Computed values

We ran RPBE//rev-vdW-DF2 on the reaction CH3OH* → CH3* + OH* on Rh(111) (remark: not checked against measurements) and found that its reaction energy relative to isolated adsorbed species, without coadsorbate interactions is 0.23 eV.